Calculated properties

unsupported (011) nanosheet comprising 8 cationic layers of orthorhombic Pca21-ZrO₂, polar axis c, bare, faces named by its polarization as cut / r2SCAN+rVV10 (remark: this method missed its lab check; the film left that phase as it relaxed, and what it became depends on the search) / deviation of the cation interplanar spacing d_7,8 from its bulk value (planes indexed from the surface with positive polarization charge) -36.8 %
unsupported (011) nanosheet comprising 12 cationic layers of orthorhombic Pca21-HfO₂, polar axis c, 1×2 cell, with 1 × (O²⁻ added on the positive face and O²⁻ taken off on the negative face) per 74 Å² cell / r2SCAN+rVV10 (remark: not checked against measurements) / deviation of the cation interplanar spacing d_7,8 from its bulk value (planes indexed from the surface with positive polarization charge) -0.5 % / deviation of the cation interplanar spacing d_8,9 from its bulk value (planes indexed from the surface with positive polarization charge) 0.8 % / deviation of the cation interplanar spacing d_9,10 from its bulk value (planes indexed from the surface with positive polarization charge) -1.2 % / deviation of the cation interplanar spacing d_10,11 from its bulk value (planes indexed from the surface with positive polarization charge) 5.0 % / deviation of the cation interplanar spacing d_11,12 from its bulk value (planes indexed from the surface with positive polarization charge) -9.7 %
free-standing (111) slab of monoclinic (P21/c) Hf₀.₅Zr₀.₅O₂ with 8 cation layers, Hf and Zr in alternate planes, with 4 H2O taken up on each face per 49 Å² cell / r2SCAN+rVV10 (remark: not checked against measurements; sensitive to the arrangement of H) / (d_7,8 − d_bulk)/d_bulk for cation planes numbered from the face with higher E_vac 0.3 %